Computed values

ZnCoCa2O2Se2 (P3m1) by SevenNet-0 (machine-learned potential) (remark: not the ground state) → frequency of the lowest Γ-point optical mode (negative values denote imaginary frequencies) 51.34 cm-1
Cd3LiTlO4 (Cm), on the lattice of CsLiCd3O4 by DFT (r2SCAN) → frequency of the lowest Γ-point optical mode (negative values denote imaginary frequencies) -37.35 cm-1
B3N2P (I-4m2) by DFT (PBEsol) → frequency of the lowest Γ-point optical mode (negative values denote imaginary frequencies) 348.7 cm-1, direction-averaged optical dielectric constant 8.068, direction-averaged lattice contribution to the thermal conductivity at room temperature 198.7 W m-1 K-1, κL perpendicular to c at room temperature 222.8 W m-1 K-1, Tr(κL)/3 at room temperature with zero isotopic mass variance 218.6 W m-1 K-1, isotropically averaged refractive index n(λ → ∞) 2.840
Pb3Ge5 (Pmm2) by DFT (LDA) → frequency of the lowest Γ-point optical mode (negative values denote imaginary frequencies) 25.18 cm-1